We ran DFT (r2SCAN) on monoclinic Na$_{2}$In$_{2}$IrO$_{6}$ (space group C2/m) and found that its occupation n_2p per O atom is 5.0 and its O 2p-band center vs. VBM (occupied states) is -3.78 eV.
We ran DFT (r2SCAN) on tetragonal EuAg$_{2}$Si$_{2}$ (space group I4/mmm) and found that its occupation n_5d per Eu atom is 1.9, its occupied Eu 5d band center relative to the Fermi level is -3.18 eV, its occupation n_4f per Eu atom is 6.8, its occupied Eu 4f band center relative to the Fermi level is -0.34 eV, its occupation n_4d per Ag atom is 9.7 and its occupied Ag 4d band center relative to the Fermi level is -5.40 eV.
When tetragonal CoCu$_{3}$Be$_{4}$ (space group P4/mmm) is calculated with DFT (r2SCAN), the occupation n_3d per Co atom is 7.9, the occupied Co 3d band center relative to the Fermi level is -1.79 eV, the occupation n_3d per Cu atom is 9.6 and the occupied Cu 3d band center relative to the Fermi level is -3.84 eV.
When GdReB4 (space group Pbam) is calculated with DFT (r2SCAN), the occupation n_2p per B atom is 2.5 and the occupied B 2p band center relative to the Fermi level is -4.90 eV.
We ran DFT (r2SCAN) on orthorhombic Au$_{3}$In$_{2}$Bi (space group Cmcm) and found that its occupation n_6s per Bi atom is 1.9, its occupied Bi 6s band center relative to the Fermi level is -10.89 eV, its occupation n_6p per Bi atom is 3.2 and its occupied Bi 6p band center relative to the Fermi level is -3.14 eV.
When triclinic Pd$_{13}$Pt$_{2}$ (space group P$\bar{1}$) is calculated with DFT (r2SCAN), the occupation n_4d per Pd atom is 9.2, the occupied Pd 4d band center relative to the Fermi level is -2.64 eV, the occupation n_5d per Pt atom is 8.9 and the occupied Pt 5d band center relative to the Fermi level is -3.09 eV.
We ran DFT (r2SCAN) on monoclinic Hf$_{2}$Zr$_{2}$C$_{3}$ (space group C2/m) and found that its occupation n_5d per Hf atom is 2.8, its occupation n_4d per Zr atom is 2.8, its occupation n_2p per C atom is 3.3 and its occupied C 2p band center relative to the Fermi level is -3.10 eV.
When tetragonal Ti$_{4}$Ru$_{5}$In (space group P4/mmm) is calculated with DFT (r2SCAN), the occupation n_5p per In atom is 2.2 and the occupied In 5p band center relative to the Fermi level is -3.64 eV.
We ran DFT (r2SCAN) on tetragonal ZrV$_{2}$Al$_{4}$ (space group I4/mmm) and found that its occupation n_4d per Zr atom is 3.2, its occupied Zr 4d band center relative to the Fermi level is -1.85 eV, its occupation n_3d per V atom is 4.0, its occupied V 3d band center relative to the Fermi level is -1.62 eV, its occupation n_3p per Al atom is 2.3 and its occupied Al 3p band center relative to the Fermi level is -3.19 eV.
We ran DFT (r2SCAN) on orthorhombic GdNi (space group Cmcm) and found that its occupation n_5d per Gd atom is 2.2, its occupied Gd 5d band center relative to the Fermi level is -2.09 eV, its occupation n_4f per Gd atom is 7.0, its occupied Gd 4f band center relative to the Fermi level is -5.16 eV, its occupation n_3d per Ni atom is 8.9 and its occupied Ni 3d band center relative to the Fermi level is -1.88 eV.
When CoCr2Se3S (space group Cm) is calculated with DFT (r2SCAN), the occupation n_3d per Co atom is 7.5, the Co 3d-band center vs. VBM (occupied states) is -2.93 eV, the occupation n_3d per Cr atom is 4.8, the Cr 3d-band center vs. VBM (occupied states) is -2.50 eV, the occupation n_4p per Se atom is 4.6 and the Se 4p-band center vs. VBM (occupied states) is -3.40 eV.
We ran DFT (r2SCAN) on tetragonal TiPd$_{12}$In$_{3}$ (space group P4/mmm) and found that its occupation n_3d per Ti atom is 2.6, its occupied Ti 3d band center relative to the Fermi level is -2.44 eV, its occupation n_4d per Pd atom is 9.3, its occupied Pd 4d band center relative to the Fermi level is -2.62 eV, its occupation n_5s per In atom is 1.1 and its occupied In 5s band center relative to the Fermi level is -5.80 eV.
When TiFe6Ge (space group P4/mmm) is calculated with DFT (r2SCAN), the occupation n_4p per Ge atom is 3.4 and the occupied Ge 4p band center relative to the Fermi level is -4.49 eV.
When orthorhombic ordered Mg$_{0.5}$Zn$_{1.5}$Ag (space group Fmmm) is calculated with DFT (r2SCAN), the occupation n_4d per Ag atom is 9.9, the occupied Ag 4d band center relative to the Fermi level is -5.48 eV, the occupation n_3d per Zn atom is 10 and the occupied Zn 3d band center relative to the Fermi level is -8.03 eV.
We ran r2SCAN+U on monoclinic Mo(PO$_{4}$)F (space group C2/m) and found that its occupation n_2p per F atom is 5.6 and its F 2p-band center vs. VBM (occupied states) is -4.87 eV.
We ran DFT (r2SCAN) on cubic La$_{4}$Ir$_{7}$Ge$_{6}$ (space group Im$\bar{3}$m) and found that its occupation n_4s per Ge atom is 1.4, its occupied Ge 4s band center relative to the Fermi level is -9.17 eV, its occupation n_4p per Ge atom is 2.8 and its occupied Ge 4p band center relative to the Fermi level is -3.60 eV.
When tetragonal Ir$_{2}$FeGa (space group P4/mmm) is calculated with DFT (r2SCAN), the occupation n_4p per Ga atom is 2.3 and the occupied Ga 4p band center relative to the Fermi level is -5.34 eV.
We ran DFT (r2SCAN) on tetragonal Sc$_{5}$PtGa$_{4}$ (space group P4/mmm) and found that its occupation n_4p per Ga atom is 2.4 and its occupied Ga 4p band center relative to the Fermi level is -2.77 eV.
When orthorhombic LaIn$_{6}$Sn (space group Cmmm) is calculated with DFT (r2SCAN), the occupation n_5p per In atom is 1.7, the occupied In 5p band center relative to the Fermi level is -3.15 eV, the occupation n_5s per Sn atom is 1.4, the occupied Sn 5s band center relative to the Fermi level is -6.94 eV, the occupation n_5p per Sn atom is 2.4 and the occupied Sn 5p band center relative to the Fermi level is -2.86 eV.
When orthorhombic Sn$_{2}$GeTe$_{3}$ (space group Immm) is calculated with r2SCAN+rVV10, the occupation n_5s per Te atom is 1.8, the occupied Te 5s band center relative to the Fermi level is -11.81 eV, the occupation n_5p per Te atom is 4.2 and the occupied Te 5p band center relative to the Fermi level is -3.36 eV.
When orthorhombic In$_{2}$HfO$_{5}$ (space group Pnma) is calculated with DFT (r2SCAN), the occupation n_2p per O atom is 4.9 and the O 2p-band center vs. VBM (occupied states) is -1.89 eV.
We ran DFT (r2SCAN) on tetragonal AgIn$_{5}$ (space group P4/mmm) and found that its occupation n_4d per Ag atom is 9.8, its occupied Ag 4d band center relative to the Fermi level is -5.24 eV, its occupation n_5s per In atom is 1.3, its occupied In 5s band center relative to the Fermi level is -4.66 eV, its occupation n_5p per In atom is 1.8 and its occupied In 5p band center relative to the Fermi level is -3.64 eV.
When rhombohedral BiFeF$_{6}$ (space group R$\bar{3}$) is calculated with r2SCAN+U, the occupation n_2p per F atom is 5.7 and the F 2p-band center vs. VBM (occupied states) is -2.90 eV.
We ran r2SCAN+rVV10 on Pd3V2S8 (space group P-3m1) and found that its occupation n_4d per Pd atom is 8.9, its Pd 4d-band center vs. VBM (occupied states) is -2.63 eV, its occupation n_3d per V atom is 3.8, its V 3d-band center vs. VBM (occupied states) is -2.56 eV, its occupation n_3p per S atom is 4.4 and its S 3p-band center vs. VBM (occupied states) is -2.86 eV.